DFT results

HSE06 on r2SCAN geometries run on a-InGaZnO₄ model prepared by cooling at 3 K/ps, O atom (bonded to 1 Ga and 2 Zn at 1.80 to 1.95 Å), pristine, quenched model 1 (remark: such values missed their lab check; a learned potential made the glass) finished: ¹⁷O quadrupole coupling C_Q (eQV_zz/h) = 2.88 MHz
r2SCAN run on In-Ga-Zn oxide (amorphous, 2:1:1 metal atomic ratio), O atom (bonded to 3 In and 1 Ga; 3.41 Å from the defect) at an O vacancy (charge +2; the missing O was bonded to 3 In and 1 Zn; nearest metals In at 2.2 Å, In at 2.2 Å, In at 2.4 Å, Zn at 2.9 Å and In at 3.6 Å) (remark: such values missed their lab check; a learned potential made the glass; includes a lasting rearrangement of the glass) finished: ¹⁷O quadrupole coupling C_Q (eQV_zz/h) = -2.69 MHz, asymmetry parameter of the nuclear quadrupole interaction = 0.72